Computed values

amorphous gallium zinc oxide with an atomic Ga:Zn ratio of 5:1, Ga atom (bonded to 5 O at 1.84 to 2.03 Å), sample 5, generated by quenching, no defect introduced by HSE06 on r²SCAN geometries (remark: such values missed their lab check; a learned potential made the glass; the sign means little, as η is near 1) => quadrupole coupling C_Q of ⁷¹Ga -14.5 MHz
bilayer of GaSe-type Ga2SSe (Se-Ga-Ga-S from the bottom) on GaSe sliding from AbbA BccB to AbbA CaaC stacking, stacking written from the bottom layer up, anion sites capitalized, lattice mismatch fully accommodated by strain by DFT (LDA) (remark: not checked against measurements; the LDA lacks long-range dispersion) => interlayer binding energy (in AbbA CaaC stacking) 8.88 meV/Å²
the gas-phase insertion GeH4 + SiHCl → GeH3SiH2Cl by transition-state theory with Eckart tunneling on PW6B95-D3(BJ)//ωB97X-D3(BJ) (remark: the same calculation in ωB97M-V missed its lab check on rates; a lower saddle may exist; may be far slower at low pressure) => log10 of the rate constant in cm³ molecule⁻¹ s⁻¹ (100 °C, high-pressure limit) -13.4, log10 of the rate constant in cm³ molecule⁻¹ s⁻¹ (200 °C, high-pressure limit) -13.3, log10 of the rate constant in cm³ molecule⁻¹ s⁻¹ (300 °C, high-pressure limit) -13.1, log10 of the rate constant in cm³ molecule⁻¹ s⁻¹ (400 °C, high-pressure limit) -13.0
adsorbate-free Al(111) surface, ordered monolayer of the carboxylic acid C13H10O2 (R-COOH → RCOO* + ½ H2, R = biphenyl-4-yl), areal density 3.63 nm⁻², 1-molecule supercell by optB88-vdW on rev-vdW-DF2 geometries (remark: not checked against measurements; noisy by about 0.05 eV) => work function of the uncoated surface 4.22 eV
dissociation of adsorbed NH₃ into NH₂* and H* on Ir(111) bearing 1.9 hexafluoroacetylacetonate per nm², 1.61 nm² cell, hfac: hexafluoroacetylacetonate by harmonic transition-state theory on r²SCAN+rVV10//rev-vdW-DF2 (remark: the same calculation in rev-vdW-DF2 missed its lab check on clean surfaces' barriers; any barrier to entering the layer is left out) => log10 of the reaction probability per collision from the gas (300 °C, if the layer doesn't block it) -2.2
β-Si3N4(0001) with 6.0 NH2 and 6.0 NH per nm², band of the Hf-N stretch of NH2 bonded to Hf (the lower in wavenumber of 2 such; one mode per cell) at the reacting site before the step N-HfCl(NH2)2* + NH3 → N-Hf(NH2)3* + HCl (earlier: HfCl4 binds at N-H and loses Cl as HCl, then NH3 replaces the grafted group's Cl with NH2, releasing HCl (twice)), 1.5 nm² cell by r²SCAN+rVV10 => mean length of the stretching bonds 2.133 Å, Cartesian force constant between the bond's two atoms (along the bond) 10.2 eV/Å²
GaMe3 adsorbed on Pt(111), with a quarter layer of O in fcc hollows (2×2), molecular adsorbate, areal density 0.94 nm⁻² by rev-vdW-DF2 (remark: at best metastable, as a reacted form is lower in r2SCAN+rVV10) => shortest bond from adsorbate Ga to surface O 2.17 Å
isolated Ni adatom on a freestanding 2H-phase WS₂ monolayer biaxially stretched by 2% by r²SCAN+rVV10 with spin–orbit coupling (remark: such values missed their lab check) => transition level above valence band (+1/0) -0.17 eV, transition level below conduction band (+1/0) 1.60 eV, transition level relative to the vacuum level (+1/0) -5.96 eV
amorphous gallium zinc oxide with an atomic Ga:Zn ratio of 1:2, Zn atom (bonded to 4 O; 2.55 Å from the defect) at interstitial H (charge +1; as a hydroxyl; nearest metals Zn at 2.3 Å, Zn at 2.4 Å, Ga at 2.5 Å, Zn at 2.5 Å and Zn at 2.5 Å) by LAK on r²SCAN geometries (remark: such values missed their lab check; a learned potential made the glass; the sign means little, as η is near 1) => quadrupole coupling C_Q of ⁶⁷Zn 15.7 MHz
P42/nmc tetragonal Hf₀.₂₅Zr₀.₇₅O₂ containing 6.25% silicon on the metal sites, unstressed, disorder represented by a single Zr₂₃Hf₇Si₂O₆₄ quasirandom cell by r²SCAN+rVV10 (remark: the tetragonal cell is distorted, and is tetragonal only on average) => effective coordination number of O 3.0, mean bond length of O 2.076 Å
amorphous mixed oxide of indium, gallium and zinc in the atomic proportions 2:1:3, O atom (bonded to 1 In and 4 Zn; 3.57 Å from the defect) at interstitial H (charge -1; as H on metal; nearest metals Zn at 1.7 Å, In at 1.8 Å, Zn at 2.7 Å, Zn at 2.8 Å and Zn at 3.0 Å) by DFT-r2SCAN (remark: not checked against measurements; a learned potential made the glass; usually not the lowest form at this charge; includes a lasting rearrangement of the glass; without the cell's charged background, about 0.2 eV higher per unit of positive charge; with the core hole its sign may differ) => initial-state O 1s binding-energy shift (relative to its element's mean in the defect-free film) 0.49 eV, initial-state O 1s binding-energy shift (relative to the same atom without the defect) -0.09 eV
Me-amd adlayer on the Al-terminated (101̄1) surface of Ni₂Al₃, 1.93 nm² cell, Me-amd: N,N'-dimethylacetamidinate by rev-vdW-DF2 (remark: a forced packing, past saturation) => work function (4.1 per nm²) 1.69 eV, mean Bader charge per adsorbate (4.1 per nm²) -1.01 e
amorphous In-Ga oxide (In:Ga = 1:2), O atom (neighbours Ga at 1.79 Å (which has 4 O), Ga at 1.89 Å (5 O), Ga at 2.00 Å (6 O)), defect-free, quenched sample 2, 1 eV broadening, energy scale calibrated to ZnO's measured peak by r²SCAN with half a core hole (remark: such values missed their lab check; a learned potential made the glass) => onset of the O K-edge absorption (where the cross-section reaches 0.25 Mb) 533.20 eV, centroid of the O K-edge absorption (over 528 to 548 eV) 539.30 eV, peak energy of the O K-edge absorption (1st of 4 peaks) 535.0 eV, peak energy of the O K-edge absorption (2nd of 4 peaks) 538.1 eV, peak energy of the O K-edge absorption (3rd of 4 peaks) 540.9 eV, peak energy of the O K-edge absorption (4th of 4 peaks) 545.5 eV
amorphous In-Ga oxide (In:Ga = 2:1), Ga atom (bonded to 5 O at 1.85 to 2.07 Å), defect-free, quenched sample 5 by DFT-r2SCAN (remark: such values missed their lab check; a learned potential made the glass) => quadrupole coupling C_Q of ⁷¹Ga 13.5 MHz, field-gradient asymmetry η 0.44
C diffusion along the coincidence interface of Cu(111) with bcc Ta(110), 14:10 surface unit cells, twist angle 10.2°, in-plane strain in Ta of 3.1% and -2.7% by DFT-r2SCAN (remark: this method missed its lab check; an idealized interface; may depend on the cell's width; the defect probably lies lower away from the interface) => segregation energy from its most stable site in bulk Cu (negative if bound) -3.35 eV
wurtzite aluminum nitride (P6₃mc), substitutional cobalt on the aluminum site, charge -2, spin 1, about C1 symmetry, nucleus: Al with 4 N at 1.88 to 1.89 Å, 5.02 Å from the atom with the most spin by DFT-HSE06 (remark: the isotropic part lacks core polarization) => principal ²⁷Al hyperfine value (smallest in size) 2.47 MHz, principal ²⁷Al hyperfine value (middle in size) 2.48 MHz, principal ²⁷Al hyperfine value (largest in size) 3.54 MHz